Si(100)-(2×1), with one F on each dimer atom, etch step (*Si)2(*SiF)Si• + Cl2(g) → (*Si)2(*SiF)SiCl + Cl(g) (the dangling bond taking Cl from Cl2), 1.18 nm² cell
functional: r2SCAN+rVV10
remark: other bonds change too; without the halogen atom's spin-orbit coupling
zero-point energy correction to the reaction energy, from separated reactants to separated products: 0.01 eV